r2SCAN gives the recoil ejection of Si(NH2) from the surface of amorphous Si<sub>2</sub>N<sub>2</sub>O with 1.7 NH<sub>2</sub>, 3.4 OH and 3.4 NH per nm² (collective outward-normal kick to Si(NH<sub>2</sub>), 2 Si-O and 1 Si-N surface bonds, Si 2.33 Å below the highest atom, 1.18 nm² cell, 0 K) (remark: a learned potential made the glass; on a coarse k-mesh that may miss the band edges) a calculated VBM–CBM gap of the slab before the recoil kick of 4.48 eV.